Computed values

formula  system  theory  remark  barrier for the wall to step through the defect (easier direction) [eV]  barrier for the wall to step through the defect (harder direction) [eV]  highest overall climb for the wall to pass the defect (easier direction) [eV]  highest overall climb for the wall to pass the defect (harder direction) [eV]
Ga_Zn substitutional defect at the 180° DW on (10-10) in wz-ZnO  the zigzag inversion boundary IDB*, charge +1, one defect per 101 Å² of wall, wall moving held flat  LDA on r2SCAN+rVV10 geometries  not checked against measurements; uncorrected for its images' field, which can attract the wall  1.444  1.578  1.679  1.694